compound & symmetry & functional & result \\
\hline
Mn-Zn-Ga compound Mn₄ZnGa₃ & Pmmm, orthorhombic & r2SCAN + spin-orbit coupling & magnetic anisotropy constant 0.0017 MJ/m³; magnetic anisotropy energy 0.0003 meV per magnetic atom \\
CrNi9Ga2 & P4/mmm & r2SCAN + spin-orbit coupling & magnetic anisotropy constant -0.021 MJ/m³; magnetic anisotropy energy -0.017 meV per magnetic atom \\
Zr-Fe-Pt compound Zr₄FePt & P4/mcc, tetragonal & r2SCAN + spin-orbit coupling & magnetic anisotropy constant -0.34 MJ/m³; magnetic anisotropy energy -0.25 meV per magnetic atom \\
Mn4Co3 & R-3 & r2SCAN + spin-orbit coupling & magnetic anisotropy constant -0.025 MJ/m³; magnetic anisotropy energy -0.0019 meV per magnetic atom \\
Zr-V-Co compound ZrVCo & Imma, orthorhombic & r2SCAN + spin-orbit coupling & magnetic anisotropy constant 0.060 MJ/m³; magnetic anisotropy energy 0.017 meV per magnetic atom \\
yttrium cobalt boride (Y₃Co₇B₂) & P6₃/mmc, hexagonal & r2SCAN + spin-orbit coupling & magnetic anisotropy constant -0.61 MJ/m³; magnetic anisotropy energy -0.086 meV per magnetic atom \\
Mn-Ni compound MnNi₂ & Cmcm, orthorhombic & r2SCAN + spin-orbit coupling & magnetic anisotropy constant 0.34 MJ/m³; magnetic anisotropy energy 0.024 meV per magnetic atom; magnetic anisotropy field 0.51 T; magnetic hardness parameter 0.39; bound on the energy product 472 kJ/m³ \\
FeCuSr₂O₃S & P4/nmm, tetragonal & r2SCAN + spin-orbit coupling & magnetic anisotropy constant -0.20 MJ/m³; magnetic anisotropy energy -0.15 meV per magnetic atom \\
Ni-Pt-Zn compound Ni₂Pt₈Zn & C2/m, monoclinic & r2SCAN + spin-orbit coupling & magnetic anisotropy constant 3.56 MJ/m³; magnetic anisotropy energy 1.8 meV per magnetic atom; magnetic anisotropy field 34 T; magnetic hardness parameter 7.92; bound on the energy product 14 kJ/m³ \\
Sc-Co-Pt compound Sc₂CoPt & P4/mmm, tetragonal & r2SCAN + spin-orbit coupling & magnetic anisotropy constant 0.22 MJ/m³; magnetic anisotropy energy 0.090 meV per magnetic atom \\
tungsten molybdenum manganese phosphide (WMoMn₂P₄) & P-6m2, hexagonal & r2SCAN + spin-orbit coupling & magnetic anisotropy constant 2.77 MJ/m³; magnetic anisotropy energy 0.97 meV per magnetic atom \\
MnNiTeS & R3m, rhombohedral & r2SCAN + spin-orbit coupling & magnetic anisotropy constant -0.11 MJ/m³; magnetic anisotropy energy -0.057 meV per magnetic atom \\
ordered Mn₂Se₂.₅S₀.₅ & C2/m, monoclinic & r2SCAN + spin-orbit coupling & magnetic anisotropy constant 0.39 MJ/m³; magnetic anisotropy energy 0.13 meV per magnetic atom; magnetic anisotropy field 1.1 T; magnetic hardness parameter 0.79; bound on the energy product 158 kJ/m³ \\
Cr8N & P42/mnm & r2SCAN + spin-orbit coupling & magnetic anisotropy constant 0.16 MJ/m³; magnetic anisotropy energy 0.013 meV per magnetic atom \\
copper aluminum chromium oxide (Cu₂AlCrO₄) & P-3m1, trigonal & r2SCAN + spin-orbit coupling & magnetic anisotropy constant 0.024 MJ/m³; magnetic anisotropy energy 0.012 meV per magnetic atom \\
Nb2FePt9 & P4/mmm & r2SCAN + spin-orbit coupling & magnetic anisotropy constant 0.24 MJ/m³; magnetic anisotropy energy 0.28 meV per magnetic atom \\
Fe-Rh-Pt compound Fe₆RhPt & P4/mmm, tetragonal & r2SCAN + spin-orbit coupling & magnetic anisotropy constant -0.30 MJ/m³; magnetic anisotropy energy -0.032 meV per magnetic atom \\
Zr6MnSe2 & P-62m & r2SCAN + spin-orbit coupling & magnetic anisotropy constant -0.22 MJ/m³; magnetic anisotropy energy -0.24 meV per magnetic atom \\
Ni-Pt compound Ni₅Pt & P4/mmm, tetragonal & r2SCAN + spin-orbit coupling & magnetic anisotropy constant 1.40 MJ/m³; magnetic anisotropy energy 0.12 meV per magnetic atom; magnetic anisotropy field 5.0 T; magnetic hardness parameter 1.89; bound on the energy product 98 kJ/m³ \\
manganese nickel arsenide (MnNi₁₄As) & P4/mmm, tetragonal & r2SCAN + spin-orbit coupling & magnetic anisotropy constant -0.14 MJ/m³; magnetic anisotropy energy -0.010 meV per magnetic atom \\
manganese cobalt germanide (MnCoGe) & P4/nmm, tetragonal & r2SCAN + spin-orbit coupling & magnetic anisotropy constant -0.24 MJ/m³; magnetic anisotropy energy -0.062 meV per magnetic atom \\
Cr-Ru-Zn compound CrRuZn & I4mm, tetragonal & r2SCAN + spin-orbit coupling & magnetic anisotropy constant 0.54 MJ/m³ \\
CaGeIrO₆ & P-31c, trigonal & r2SCAN + spin-orbit coupling & magnetic anisotropy constant 16.9 MJ/m³; magnetic anisotropy energy 12 meV per magnetic atom \\
Hf-Mn-Sn compound Hf₆MnSn₂ & P-62m, hexagonal & r2SCAN + spin-orbit coupling & magnetic anisotropy constant 0.56 MJ/m³; magnetic anisotropy energy 0.66 meV per magnetic atom \\
nickel platinum germanide (Ni₂Pt₆Ge) & C2/m, monoclinic & r2SCAN + spin-orbit coupling & magnetic anisotropy constant 0.96 MJ/m³; magnetic anisotropy energy 0.39 meV per magnetic atom; magnetic anisotropy field 9.8 T; magnetic hardness parameter 4.45; bound on the energy product 12 kJ/m³ \\
ScMnCu4Zn2 & P4/mmm & r2SCAN + spin-orbit coupling & magnetic anisotropy constant -0.15 MJ/m³; magnetic anisotropy energy -0.099 meV per magnetic atom \\
Mg-Cr-Rh compound MgCrRh₂ & Fm-3m, cubic & r2SCAN + spin-orbit coupling & magnetic anisotropy constant -0.18 MJ/m³; magnetic anisotropy energy -0.062 meV per magnetic atom \\
tin vanadium fluoride (Sn₂VF₆) & P-3m1, trigonal & r2SCAN + spin-orbit coupling & magnetic anisotropy constant -0.030 MJ/m³; magnetic anisotropy energy -0.026 meV per magnetic atom \\
V-Ni-Ga compound VNi₄Ga₃ & P4/mmm, tetragonal & r2SCAN + spin-orbit coupling & magnetic anisotropy constant -0.20 MJ/m³; magnetic anisotropy energy -0.12 meV per magnetic atom \\
Pd4Cu & I4/mmm & r2SCAN + spin-orbit coupling & magnetic anisotropy constant -0.18 MJ/m³; magnetic anisotropy energy -0.020 meV per magnetic atom \\
Rh-V-Sn compound Rh₂VSn & I4/mmm, tetragonal & r2SCAN + spin-orbit coupling & magnetic anisotropy constant -0.11 MJ/m³; magnetic anisotropy energy -0.042 meV per magnetic atom \\
WNi14Cu & P4/mmm & r2SCAN + spin-orbit coupling & magnetic anisotropy constant -0.88 MJ/m³; magnetic anisotropy energy -0.079 meV per magnetic atom \\